Computed values

We ran HSE06+D3(BJ) on triclinic C$_{22}$H$_{12}$Se$_{4}$ [P-1, No. 2] (fixed C$_{22}$H$_{12}$S$_{4}$ cell) (remark: doubtful: the cell isn't fully relaxed) and found that its calculated smallest direct gap is 2.256 eV.
We ran DD-r2SCANH on wolframite indium niobate and found that its calculated smallest direct gap is 5.510 eV.
We ran DFT-HSE06 on tetragonal SrPbMo$_{2}$O$_{8}$ [I-4, No. 82] (uniaxially strained by +1.6% along [001], zero transverse strain) and found that its calculated smallest direct gap is 4.781 eV, its energy relative to the unstrained cell is 0.835 meV/atom and its uniaxial stress, positive in tension is 1.485 GPa.
When monoclinic Sr$_{12}$Si$_{3}$GeO$_{4}$ [Pm, No. 6] (+1.5% [001] uniaxial strain) is calculated with DFT-HSE06, the calculated smallest direct gap is 0.923 eV.